{"compound": "(2×1)-reconstructed Si(100) surface with each dimer atom capped by a single H", "system": "etch step (*Si)2(*SiH)Si(OH) + H2O2(g) → (*Si)(*SiH)Si(OH)2 + *Si(OH) (H2O2 breaking the Si-Si back bond), 1.18 nm² slab model", "method": "r2SCAN+rVV10", "length of the shorter of the two Si-O bonds formed, in the product [Å]": 1.67, "length of the new Si-O bond in the product, longer of two [Å]": 1.67}
{"compound": "hydroxylated monoclinic HfO2(-111), with 2.3 terminal OH and 2.3 bridging OH per nm²", "system": "reaction O-SiH3* + H2O → O-SiH2(OH)* + H2 (co-reactant's ligand exchange; following O-H* + SiH3(NiPr2) → O-SiH3* + HNiPr2; the grafted Si is bonded to two O of the surface), 1.31 nm² cell", "method": "r2SCAN+rVV10", "new Si-O bond length in the product [Å]": 1.79}
{"compound": "silanol-terminated alpha-cristobalite SiO₂ (101) surface, 4.9 OH nm⁻², all single silanols", "system": "etch step (*NH)(*O)2SiF + H2O(g) → (*O)2SiF(OH)···*NH2 (H2O adding across the Si-N back bond; NH in place of one of the site's O neighbours), A = 1.63 nm² per surface cell", "method": "r2SCAN+rVV10", "new Si–O bond length in the product [Å]": 1.66, "new N–H bond length in the product [Å]": 1.02}
{"compound": "OH/H-terminated GaAs(110), with one OH per surface Ga and one H per surface As", "system": "reaction O-H* + Si2Cl6 → O-Si(SiCl3)Cl2* + HCl (first ligand exchange; SiCl3 = trichlorosilyl), lateral cell area of 1.35 nm²", "method": "r2SCAN+rVV10", "length of the newly formed Si-O bond in the product [Å]": 1.58}